Computed values

Compound; Space group; System; measured; Method; Result
1T-platinum ditelluride; -; start: PBEsol; -; G₀W₀@PBEsol; "inelastic lifetime τ of 2 eV electrons from PBEsol-based G0W0 4.7 fs; PBEsol+G₀W₀ inelastic mean free path (IMFP) of 2 eV electrons 3.5 nm; τh at 2 eV (G₀W₀, PBEsol starting point) 9.7 fs; hole inelastic mean free path at 2 eV (G0W0 on top of PBEsol) 6.3 nm; PBEsol+G₀W₀ inelastic mean free path (IMFP) of 5 eV electrons 2.2 nm"
ZnBeSi2P4; I-4; -; -; Boltzmann equation in r2SCAN; "relative coherence contribution to the lattice thermal conductivity at 300 K (BTE, r2SCAN) 0.17 %; κL,max/κL,min at 300 K (r2SCAN, BTE) 1.08; lattice thermal conductivity along the least conductive direction at 300 K (BTE, r2SCAN) 37.61 W m⁻¹ K⁻¹; average relative linewidth ⟨Γ/ω⟩ at 300 K from the r2SCAN phonon Boltzmann equation 0.37 %; average κL (r2SCAN, 300 K) 39.6 W m⁻¹ K⁻¹"
Sr2CaP2O8; R-3m; -; -; r2SCAN, without spin-orbit coupling, over all directions; electron band mass 0.54 mₑ
cesium tetrachloroaurate(III) (CsAuCl4); C2/c; -; -; rev-vdW-DF2; formation energy from the elements -1.11 eV/atom
RbCs6P; C2/c; -; -; DFT-r2SCAN; formation energy from the elements -0.15 eV/atom
GaNbZr(11-20) surface; P6_3/mmc; -; -; DFT-r2SCAN; electron work function 4.33 eV
NbHf4Ge4; Pnma; -; -; r2SCAN, harmonic; single-axis r.m.s. atomic displacement √⟨u²⟩ of Ge at T = 298 K (r2SCAN meta-GGA) 0.0676 Å
Pd2NiCa2(011) surface; Immm; no spin; -; DFT-r2SCAN; electron work function 2.95 eV
Pd4Te(051) surface; Fdd2; -; -; DFT-r2SCAN; surface energy γ 1.09 J/m^2
trisodium vanadate (Na3VO4); Pmn2_1; -; Na3VO4 (cubic): density 2.722 g/cm³; r2SCAN+rVV10; "density 2.63 g/cm3; E_hull (compound itself excluded from the hull) -74 meV/atom; cohesive energy Ec 4.82 eV/atom"
FeNbO4; C2/m; -; -; r2SCAN+U; bulk modulus 177 GPa
Rh3Ti; Pm-3m; -; band gap 0 eV (a metal, no gap); DFT-r2SCAN; calculated band gap 0.00 eV